Crystal & Symmetry & Theory & Density of states within about 0.4 eV of the Fermi energy [states/eV per atom] \\
\hline
MoNi$_{2}$ & P6$_{3}$/mmc, #194 & DFT (PBE) & 1.456 \\
ordered PtS$_{0.5}$Se$_{1.5}$ & P$\bar{1}$, #2 & DFT (PBE) & 0.229 \\
Hf2VC3 & C2/m & rSCAN & 0.317 \\
ordered PtGe$_{0.375}$Si$_{0.625}$ & Pm, #6 & PW91 & 0.273 \\